1. reaction Ni(dmap)2(g) + 1/2 Si2Cl6(g) → NiSi(s) + CH3N(CH3)CH2C(CH3)O(g) + CH3NCH2(g) + 3/2 C2H2(g) + 3 HCl(g) + H2O(g), dmap: 1-dimethylamino-2-propoxide: ωB97M(2) with measured sublimation enthalpies and rev-vdW-DF2's formation energy of the solid (remark: the same calculation in ωB97M-V missed its lab check) reaction enthalpy at 298 K 6.67 eV
2. the reaction 3 Mo(C6H6)2(g) + SiH4(g) → Mo3Si(s) + 6 C6H6(g) + 2 H2(g): CCSD(T) with measured sublimation enthalpies and rev-vdW-DF2's formation energy of the solid reaction enthalpy at 298 K -6.45 eV
3. reaction MoI4(g) + SiH4(g) → Mo(s) + SiI4(g) + 2 H2(g): ωB97M(2) with measured sublimation enthalpies (remark: the same calculation in ωB97M-V missed its lab check) reaction enthalpy at 298 K -2.22 eV
4. the reaction 2 IrCp(CO)2(g) + 11 AlH3(N(CH3)3)(g) → Ir2Al9(s) + 2 AlCp(g) + 11 N(CH3)3(g) + 4 CO(g) + 33/2 H2(g): ωB97M-V with measured sublimation enthalpies and rev-vdW-DF2's formation energy of the solid (remark: this method missed its lab check) reaction enthalpy at 298 K -1.21 eV